Simulation summary

Q: What does r2SCAN give for Ba$_{3}$P$_{2}$S$_{7}$ (P6$_{3}$)?
A: The r2SCAN electronic dielectric constant is 4.36.

Q: What does r2SCAN give for AlLiN$_{4}$W$_{2}$ (Pnnm)?
A: The r2SCAN electronic dielectric constant is 10.27.

Task: estimate the r2SCAN result for LiO$_{3}$TlZn (C222$_{1}$).
Answer: r2SCAN electronic dielectric constant 5.59

Task: estimate the r2SCAN result for N-Nb2O5 (C2/m).
Answer: r2SCAN electronic dielectric constant 4.89